{"compound": "Zn3InGaO6", "space_group": "R3m, rhombohedral", "system": "+2.4% equibiaxial strain in (0001)", "method": "GGA-PBEsol", "mean atomic volume [Å^3/atom]": 12.1}
{"compound": "B2NSb", "space_group": "P3m1, trigonal", "system": "2 GPa", "method": "rev-vdW-DF2", "theoretical density [g/cm^3]": 5.277, "mean NN distance [Å]": 1.967, "average distance from the Sb site to its first coordination shell [Å]": 2.555}
{"compound": "Mn5FeSn2", "space_group": "Amm2, orthorhombic", "method": "rev-vdW-DF2", "near-Fermi-level density of states (DOS, window half-width ≈ 0.2 eV) [states/eV per atom]": 0.873, "spin polarization P close to the Fermi level [%]": 9.58, "maximum spin magnetic moment on a single atom [μ_B]": 1.720}
{"compound": "MoSnS4", "space_group": "Cmmm, orthorhombic", "method": "GGA-PBEsol", "theoretical density [g/cm^3]": 4.564, "mean NN distance [Å]": 2.404, "length of lattice vector a [Å]": 7.975, "lattice parameter b [Å]": 8.067, "lattice parameter c [Å]": 3.878, "mean Mo-site bond distance (CN = 6) [Å]": 2.386}
{"compound": "In3Ga2As2Sb3", "space_group": "Cm", "system": "+1.5% uniaxial strain along [100], other dimensions held", "method": "GGA-PBEsol", "strain energy per atom [meV per atom]": 1.862, "tension-positive uniaxial stress [GPa]": 1.391}
{"compound": "CuS", "space_group": "P42/mmc, tetragonal", "method": "GGA-PBE", "E_form [eV/atom]": -0.14, "observed": "CuS (hexagonal, P63/mmc): formation enthalpy -53 kJ/mol"}
{"compound": "Sc3GaN4", "space_group": "R-3m, rhombohedral", "system": "(0001) biaxial strain, ε∥ = -3.6%, ε⊥ = 0", "method": "GGA-PBEsol", "strain energy per atom [meV per atom]": 52.85, "average in-plane normal stress (+ tensile, − compressive) [GPa]": -23.35}
{"compound": "RbBr2F", "space_group": "P4/mmm, tetragonal", "method": "GGA-PBEsol", "theoretical density [g/cm^3]": 3.744, "mean NN distance [Å]": 2.503, "length of lattice vector a [Å]": 4.024, "lattice parameter c [Å]": 7.237, "mean F-site bond distance (CN = 2) [Å]": 2.435}